formula & case & theory & remark & thermochemical threshold energy at 0 K [eV] \\
\hline
gas-phase dissociative ionization e⁻ + HfCl4(NHMe2) → HfCl4⁺ + HNMe2 + 2 e⁻ & - & B2GP-PLYP-D3(BJ)//ωB97X-D3(BJ) & not checked against measurements & 12.63 \\
electron-induced loss of a singly charged oxygen cation from gas-phase PtOBr$_{2}$ leaving neutral PtBr$_{2}$ and 2 free electrons & - & B2GP-PLYP-D3(BJ)//ωB97X-D3(BJ) & not checked against measurements; a ground state's spin is unsure & 16.29 \\
gas-phase EI fragmentation PH$_{2}$Br + e⁻ → [PH$_{2}$]⁺ + Br + 2e⁻ & - & CCSD(T)//ωB97X-D3(BJ) & not checked against measurements & 12.44 \\
electron-impact fragmentation of COBr gas into the cation CBr⁺ and the atomic anion O⁻ & - & CCSD(T)//ωB97X-D3(BJ) & not checked against measurements & 14.75 \\
the gas-phase dissociative electron attachment e⁻ + AlH(NEt2) → AlH⁻ + NEt2 & - & CCSD(T)//ωB97X-D3(BJ) & not checked against measurements & 2.25 \\
gas-phase ion-pair formation e⁻ + C5Me5H → C10H15⁺ (SMILES [CH2]C1=C(C)C(C)C(C)=C1C) + H⁻ + e⁻ & parent molecule: pentamethylcyclopentadiene & r2SCAN-D4//ωB97X-D3(BJ) & not checked against measurements & 9.41 \\
OH⁻ formation from Ta(OH)$_{2}$ by gas-phase DEA with loss of neutral Ta(OH) & - & B2GP-PLYP-D3(BJ)//ωB97X-D3(BJ) & not checked against measurements; a ground state's spin is unsure; spin-contaminated & 4.22 \\
the gas-phase ion-pair formation e⁻ + GaF(OH)2 → Ga(OH)2⁺ + F⁻ + e⁻ & - & B2GP-PLYP-D3(BJ)//ωB97X-D3(BJ) & not checked against measurements & 9.74 \\
the gas-phase dissociative ionization e⁻ + SiH(NMe2) → SiH + NMe2⁺ + 2 e⁻ & - & PBE0-D3(BJ)//ωB97X-D3(BJ) & not checked against measurements; a ground state's spin is unsure; the ion is taken intact, though it has a lower isomer & 12.62 \\
Ru(PF$_{3}$)$_{3}$⁻ + H dissociation channel of electron attachment to an isolated RuH(PF$_{3}$)$_{3}$ molecule & - & B2GP-PLYP-D3(BJ)//ωB97X-D3(BJ) & not checked against measurements & -0.06 \\
gas-phase dissociative electron attachment e⁻ + SiCl2(OMe2) → SiCl(OMe2) + Cl⁻ & - & PBE0-D3(BJ)//ωB97X-D3(BJ) & not checked against measurements & 0.84 \\
the gas-phase dissociative electron attachment e⁻ + LaCp → La⁻ + Cp & - & r2SCAN-D4//ωB97X-D3(BJ) & not checked against measurements; a ground state's spin is unsure; an atom's spin-orbit lowering may be too small & 3.57 \\
gas-phase dissociative ionization e⁻ + Ir(hfac)(CO)2 → Ir(hfac)(CO)⁺ + CO + 2 e⁻ & hfac: hexafluoroacetylacetonato & B2GP-PLYP-D3(BJ)//ωB97X-D3(BJ) & not checked against measurements & 11.73 \\
gas-phase EI fragmentation IrOF$_{2}$ + e⁻ → [IrOF]⁺ + F + 2e⁻ & - & CCSD(T)//ωB97X-D3(BJ) & not checked against measurements; some of this molecule's thresholds have a large triples correction & 13.67 \\
VBr⁻ + O dissociation channel of electron attachment to an isolated VOBr molecule & - & CCSD(T)//ωB97X-D3(BJ) & not checked against measurements; some of this molecule's thresholds have a large triples correction; a ground state's spin is unsure & 5.46 \\
the gas-phase dissociative electron attachment e⁻ + As(OEt) → As⁻ + OEt & - & PBE0-D3(BJ)//ωB97X-D3(BJ) & not checked against measurements; a structure keeps a stray imaginary mode & 1.83 \\
the gas-phase dissociative ionization e⁻ + Mo(NtBu)2(OH)2 → Mo(NtBu)2(OH) + OH⁺ + 2 e⁻ & - & B2GP-PLYP-D3(BJ)//ωB97X-D3(BJ) & not checked against measurements & 17.50 \\
gas-phase dissociative ionization e⁻ + InCl(NMe2) → InCl + NMe2⁺ + 2 e⁻ & - & ωB97M-V//ωB97X-D3(BJ) & not checked against measurements; a ground state's spin is unsure; the ion is taken intact, though it has a lower isomer & 9.32 \\
reaction SnHBr$_{2}$(g) + e⁻ → SnHBr(g) + Br⁻(g) & - & CCSD(T)//ωB97X-D3(BJ) & not checked against measurements & -1.40 \\
reaction SiF$_{2}$(NH$_{2}$)$_{2}$(g) + e⁻ → SiF(NH$_{2}$)$_{2}$(g) + F⁻(g) & - & PBE0-D3(BJ)//ωB97X-D3(BJ) & not checked against measurements & 3.58 \\
gas-phase dissociative ionization e⁻ + Cu(CNMe) → Cu⁺ + CNMe + 2 e⁻ & CNMe: methyl isocyanide & CCSD(T)//ωB97X-D3(BJ) & not checked against measurements & 8.58 \\
gas-phase ion-pair formation e⁻ + SnMeF3 → SnMeF2⁺ + F⁻ + e⁻ & - & B2GP-PLYP-D3(BJ)//ωB97X-D3(BJ) & not checked against measurements & 9.82 \\
electron-impact cracking of SiH$_{3}$(OCH$_{2}$CF$_{3}$) gas to SiH$_{3}$⁺ + OCH$_{2}$CF$_{3}$ + 2e⁻ & - & r2SCAN-D4//ωB97X-D3(BJ) & not checked against measurements & 12.74 \\
the gas-phase dissociative ionization e⁻ + BMe2(NMe3) → BMe2 + NMe3⁺ + 2 e⁻ & - & ωB97M-V//ωB97X-D3(BJ) & not checked against measurements & 8.72 \\
gas-phase dissociative electron attachment e⁻ + SbH(NHMe)2 → SbH(NHMe)⁻ + NHMe & - & PBE0-D3(BJ)//ωB97X-D3(BJ) & not checked against measurements & 1.29 \\
the gas-phase dissociative ionization e⁻ + AcOH → CH2C(O)OH⁺ (rearranged) + H + 2 e⁻ & parent molecule: acetic acid & ωB97M-V//ωB97X-D3(BJ) & - & 12.33 \\
the gas-phase dissociative electron attachment e⁻ + GaCl2I → GaClI⁻ + Cl & - & PBE0-D3(BJ)//ωB97X-D3(BJ) & not checked against measurements & 0.94 \\
the gas-phase dissociative ionization e⁻ + ZnF(OH) → Zn(OH) + F⁺ + 2 e⁻ & - & r2SCAN-D4//ωB97X-D3(BJ) & not checked against measurements & 22.73 \\
gas-phase EI fragmentation CoClBr + e⁻ → [CoBr]⁺ + Cl + 2e⁻ & - & ωB97M-V//ωB97X-D3(BJ) & not checked against measurements & 12.74 \\
electron-induced loss of a singly charged fluorine cation from gas-phase SnF$_{4}$ leaving neutral SnF$_{3}$ and 2 free electrons & - & r2SCAN-D4//ωB97X-D3(BJ) & not checked against measurements & 21.98 \\
electron-impact fragmentation of ScF$_{2}$ gas into the cation ScF⁺ and the atomic anion F⁻ & - & PBE0-D3(BJ)//ωB97X-D3(BJ) & not checked against measurements & 9.64 \\
reaction PbCl$_{3}$(g) + e⁻ → PbCl$_{2}$(g) + Cl⁻(g) & - & CCSD(T)//ωB97X-D3(BJ) & not checked against measurements & -2.55 \\